crystal  system  method  remark  result
amorphous ternary oxide containing gallium and zinc in a mole ratio of 2 to 1  Ga atom (bonded to 5 O; 2.96 Å from the defect) at interstitial H (charge +1; as a hydroxyl; nearest metals Zn at 2.3 Å, Ga at 2.4 Å, Zn at 2.8 Å, Ga at 3.0 Å and Ga at 3.1 Å)  HSE06 on r²SCAN geometries  such values missed their lab check; a learned potential made the glass  quadrupole interaction constant C_Q of the ⁷¹Ga nucleus -11.7 MHz
amorphous In-Ga-Zn-O (In:Ga:Zn = 5:1:3)  Ga atom (bonded to 4 O; 3.26 Å from the defect) at an O vacancy holding one H (charge +1; as H on metal; the missing O was bonded to 2 In and 2 Zn; nearest metals Zn at 1.9 Å, Zn at 2.0 Å, In at 2.2 Å, In at 2.4 Å and Ga at 3.3 Å)  r2SCAN meta-GGA  such values missed their lab check; a learned potential made the glass; the sign means little, as η is near 1  quadrupole interaction constant C_Q of the ⁷¹Ga nucleus 21.4 MHz; quadrupolar asymmetry parameter η$_Q$ 0.90
amorphous In-Ga-Zn-O (In:Ga:Zn = 1:4:1)  Ga atom (bonded to 4 O at 1.78 to 1.86 Å), pristine structure from quench run 7  r2SCAN meta-GGA  such values missed their lab check; a learned potential made the glass  quadrupole interaction constant C_Q of the ⁷¹Ga nucleus 20.7 MHz; quadrupolar asymmetry parameter η$_Q$ 0.41
amorphous In-Ga oxide (In:Ga = 3:1)  Ga atom (bonded to 6 O; 3.85 Å from the defect) at interstitial H (charge -1; as H on metal; nearest metals In at 1.8 Å, In at 2.1 Å, In at 2.3 Å, In at 2.8 Å and In at 3.5 Å)  r2SCAN meta-GGA  such values missed their lab check; a learned potential made the glass; usually not the lowest form at this charge  quadrupole interaction constant C_Q of the ⁷¹Ga nucleus 10.9 MHz; quadrupolar asymmetry parameter η$_Q$ 0.52
amorphous In-Ga-Zn-O (In:Ga:Zn = 2:3:1)  Ga atom (bonded to 4 O; 2.61 Å from the defect) at interstitial H (charge -1; as a hydroxyl; nearest metals Zn at 2.3 Å, Zn at 2.4 Å, Ga at 2.5 Å, Ga at 2.6 Å and Zn at 2.7 Å)  r2SCAN meta-GGA  such values missed their lab check; a learned potential made the glass; metals trap two of the electrons, and in HSE06 such forms are almost never as stable as charge +1; the sign means little, as η is near 1  quadrupole interaction constant C_Q of the ⁷¹Ga nucleus 5.8 MHz; quadrupolar asymmetry parameter η$_Q$ 0.93
amorphous In-Ga-Zn-O (In:Ga:Zn = 1:3:6)  Ga atom (bonded to 4 O; 2.69 Å from the defect) at an O vacancy (charge +2; the missing O was bonded to 2 Ga and 1 Zn; nearest metals Ga at 1.8 Å, Zn at 1.9 Å, Ga at 2.7 Å, In at 3.1 Å and Zn at 3.1 Å)  LAK on r²SCAN geometries  such values missed their lab check; a learned potential made the glass  quadrupole interaction constant C_Q of the ⁷¹Ga nucleus -10.8 MHz
amorphous ternary oxide containing gallium and zinc in a mole ratio of 1 to 1  Ga atom (bonded to 4 O at 1.84 to 1.87 Å) (the higher in coupling of 2 such), pristine structure from quench run 7  r2SCAN meta-GGA  such values missed their lab check; a learned potential made the glass  quadrupole interaction constant C_Q of the ⁷¹Ga nucleus 15.8 MHz; quadrupolar asymmetry parameter η$_Q$ 0.29
amorphous ternary oxide containing indium and gallium in a mole ratio of 1 to 2  Ga atom (bonded to 4 O; 1.89 Å from the defect) at an O vacancy (charge +2; the missing O was bonded to 3 Ga; nearest metals Ga at 1.9 Å, Ga at 2.1 Å, Ga at 2.4 Å, Ga at 3.1 Å and In at 3.3 Å)  LAK on r²SCAN geometries  such values missed their lab check; a learned potential made the glass  quadrupole interaction constant C_Q of the ⁷¹Ga nucleus -15.2 MHz
InGaZnO$_4$ in the amorphous phase  Ga atom (bonded to 5 O; 3.92 Å from the defect) at an O vacancy holding one H (charge -1; as H on metal; the missing O was bonded to 3 In and 1 Zn; nearest metals In at 1.7 Å, Zn at 1.7 Å, In at 2.1 Å, In at 2.5 Å and Ga at 3.6 Å)  r2SCAN meta-GGA  such values missed their lab check; a learned potential made the glass; it may ionize in a larger cell; metals trap two of the electrons, and in HSE06 such forms are almost never as stable as charge +1  quadrupole interaction constant C_Q of the ⁷¹Ga nucleus -13.3 MHz; quadrupolar asymmetry parameter η$_Q$ 0.82
amorphous In-Ga-Zn-O (In:Ga:Zn = 3:1:1)  Ga atom (neighbours O at 1.81, 1.83, 1.89 and 1.91 Å; nearest metal Ga at 2.63 Å; 2.86 Å from the defect) at an O vacancy (charge +2; the missing O was bonded to 2 In, 1 Ga and 1 Zn; nearest metals Zn at 2.3 Å, In at 2.5 Å, In at 2.7 Å, Ga at 2.9 Å and In at 3.1 Å)  r2SCAN meta-GGA  such values missed their lab check; a learned potential made the glass; the sign means little, as η is near 1  quadrupole interaction constant C_Q of the ⁷¹Ga nucleus -24.8 MHz; quadrupolar asymmetry parameter η$_Q$ 0.95
amorphous ternary oxide containing indium and gallium in a mole ratio of 1 to 5  Ga atom (bonded to 5 O at 1.88 to 2.13 Å), pristine structure from quench run 8  HSE06 on r²SCAN geometries  such values missed their lab check; a learned potential made the glass  quadrupole interaction constant C_Q of the ⁷¹Ga nucleus 14.0 MHz
amorphous ternary oxide containing indium and gallium in a mole ratio of 1 to 1  Ga atom (bonded to 4 O at 1.82 to 1.91 Å) (the highest in coupling of 3 such), pristine structure from quench run 6  r2SCAN meta-GGA  such values missed their lab check; a learned potential made the glass  quadrupole interaction constant C_Q of the ⁷¹Ga nucleus 16.6 MHz; quadrupolar asymmetry parameter η$_Q$ 0.53
amorphous ternary oxide containing gallium and zinc in a mole ratio of 5 to 1  Ga atom (bonded to 5 O; to 6 O without the defect; 3.89 Å from the defect) at an O vacancy (charge +2; the missing O was bonded to 3 Ga; nearest metals Ga at 1.7 Å, Ga at 2.4 Å, Ga at 2.7 Å, Ga at 2.9 Å and Ga at 3.2 Å)  r2SCAN meta-GGA  such values missed their lab check; a learned potential made the glass  quadrupole interaction constant C_Q of the ⁷¹Ga nucleus -19.8 MHz; quadrupolar asymmetry parameter η$_Q$ 0.55
Ga$_2$O$_3$ in the amorphous phase  Ga atom (with a share of the trapped electrons; neighbours O at 1.89, 1.90 and 1.91 Å; nearest metal Ga at 2.43 Å; 1.56 Å from the defect) at an O vacancy (charge 0; the missing O was bonded to 3 Ga; nearest metals Ga at 1.4 Å, Ga at 1.6 Å, Ga at 2.3 Å, Ga at 3.1 Å and Ga at 3.6 Å)  LAK on r²SCAN geometries  such values missed their lab check; a learned potential made the glass  quadrupole interaction constant C_Q of the ⁷¹Ga nucleus 28.9 MHz; quadrupolar asymmetry parameter η$_Q$ 0.67
amorphous In-Ga-Zn-O (In:Ga:Zn = 5:1:6)  Ga atom (bonded to 5 O; to 4 O without the defect; 3.44 Å from the defect) at an O vacancy holding one H (charge +1; as H on metal; the missing O was bonded to 4 Zn; nearest metals Zn at 1.9 Å, Zn at 1.9 Å, Zn at 1.9 Å, Zn at 2.2 Å and Ga at 3.4 Å)  r2SCAN meta-GGA  such values missed their lab check; a learned potential made the glass  quadrupole interaction constant C_Q of the ⁷¹Ga nucleus -13.3 MHz; quadrupolar asymmetry parameter η$_Q$ 0.77
amorphous In-Ga-Zn-O (In:Ga:Zn = 2:1:3)  Ga atom (bonded to 4 O; to 5 O without the defect; 2.24 Å from the defect) at an O vacancy (charge +2; the missing O was bonded to 1 Ga and 3 Zn; nearest metals Zn at 2.2 Å, Ga at 2.2 Å, Zn at 2.2 Å, Zn at 2.6 Å and Ga at 3.2 Å)  HSE06 on r²SCAN geometries  such values missed their lab check; a learned potential made the glass; includes a lasting rearrangement of the glass  quadrupole interaction constant C_Q of the ⁷¹Ga nucleus 9.4 MHz